Computed values

At the rev-vdW-DF2 level, HCOOH on CH2CHCH2/Mo(321) at a precoverage of 2.7 CH2CHCH2/nm² (1.11 nm² of surface per periodic cell) shows a shortest interfacial O–Mo bond, adsorbate O to surface Mo of 2.19 Å, a shortest interfacial C–Mo bond, adsorbate C to surface Mo of 2.42 Å, a d_max(O-C) within the adsorbate of 1.45 Å, a C–H bond length in the adsorbate of 1.11 Å and an O–H bond length in the adsorbate of 1.00 Å.